O5 Ta1 V1 (space group P2_1/m), shear strain of +3.6% between the [100] and [010] directions
functional: PBE+D3(BJ)
remark: doubtful: the cells may differ in a second way, such as a distortion that only some of them made, so their differences needn't come from the stated change
mean nearest-neighbor separation: 1.784 angstrom
longest O bond length in the first coordination shell: 2.120 angstrom

GeSi3O8 (space group Immm), +2.25% biaxial strain in the (001) plane, other dimensions held
functional: DFT (PBEsol)
mean nearest-neighbor separation: 1.806 angstrom
shortest Si nearest-neighbour distance: 1.793 angstrom
longest Si bond length in the first coordination shell: 1.872 angstrom

Hf2S2SeTe, sheet, -1.2% biaxial strain in its plane
functional: DFT (PBEsol)
mean nearest-neighbor separation: 2.591 angstrom
thickness d from the bottommost to the topmost atom: 3.316 angstrom
shortest S nearest-neighbour distance: 2.501 angstrom
longest S bond length in the first coordination shell: 2.523 angstrom

TaW3S8 (space group Imm2), on the lattice of TaW3Se8
functional: rev-vdW-DF2
mean nearest-neighbor separation: 2.455 angstrom
average nearest-neighbor distance at the 3-coordinate S site: 2.462 angstrom

InSe, sheet, +1.5% biaxial strain in its plane
functional: DFT (PBEsol)
mean nearest-neighbor separation: 2.655 angstrom
thickness d from the bottommost to the topmost atom: 5.280 angstrom
shortest In nearest-neighbour distance: 2.655 angstrom
longest In bond length in the first coordination shell: 2.777 angstrom

Rh1 S4 Sb1, two-dimensional (2D) nanosheet
functional: DFT (PBEsol)
mean nearest-neighbor separation: 2.407 angstrom
thickness d from the bottommost to the topmost atom: 2.962 angstrom
a: 3.584 angstrom
b: 12.32 angstrom
average nearest-neighbor distance at the 8-coordinate Sb site: 2.791 angstrom

F6 In1 Sc1 (space group P-3m1), constrained to the YScF6 lattice
functional: DFT (PBE)
mean nearest-neighbor separation: 2.182 angstrom
average nearest-neighbor distance at the 8-coordinate In site: 2.253 angstrom

Al5 Ga1 N8 Y2 (space group P4/mmm), constrained to the Y2Sc5GaN8 lattice
functional: DFT (PBEsol)
mean nearest-neighbor separation: 2.185 angstrom
average nearest-neighbor distance at the 6-coordinate Al site: 2.269 angstrom

Ge1 Si1 (space group Pmma), shear strain of +1.8% between the [010] and [100] directions
functional: DFT (PBE)
mean nearest-neighbor separation: 2.406 angstrom
shortest Ge nearest-neighbour distance: 2.426 angstrom
longest Ge bond length in the first coordination shell: 2.467 angstrom

Ba1 Nb2 O6 Sr1 (space group P4/mmm), constrained to the BaSrRu2O6 lattice
functional: DFT (PBE)
mean nearest-neighbor separation: 2.161 angstrom
average nearest-neighbor distance at the 6-coordinate Nb site: 2.005 angstrom

Mo1 Nb1 O5 (space group Amm2), under biaxial strain of -2.25% in the (001) plane, other dimensions fixed
functional: DFT (PBEsol)
mean nearest-neighbor separation: 1.862 angstrom
shortest Nb nearest-neighbour distance: 1.793 angstrom
longest Nb bond length in the first coordination shell: 1.976 angstrom

FePdPt2 (space group P4/mmm), on the lattice of FePdNi2
functional: DFT (PBEsol)
mean nearest-neighbor separation: 2.550 angstrom
average nearest-neighbor distance at the 12-coordinate Pt site: 2.555 angstrom

Pb1 Se1 Sn1 Te1 (space group P4/mmm), under biaxial strain of +3.6% in the (001) plane, other dimensions fixed
functional: DFT (PBE)
mean nearest-neighbor separation: 3.151 angstrom
shortest Sn nearest-neighbour distance: 3.151 angstrom
longest Sn bond length in the first coordination shell: 3.283 angstrom

Au2 Pd1 Sb1 Sn2 (space group P-4m2), constrained to the Au2InSn2Sb lattice
functional: DFT (PBEsol)
mean nearest-neighbor separation: 2.878 angstrom
average nearest-neighbor distance at the 4-coordinate Pd site: 2.861 angstrom

Ti6SeS5 (space group P-6m2), +1.5% biaxial strain in the (0001) plane, other dimensions held
functional: DFT (PBEsol)
mean nearest-neighbor separation: 2.479 angstrom
shortest Ti nearest-neighbour distance: 2.461 angstrom
longest Ti bond length in the first coordination shell: 2.582 angstrom

Al2NAs (space group Cm), on the lattice of Ga2NAs
functional: r2SCAN meta-GGA
mean nearest-neighbor separation: 2.102 angstrom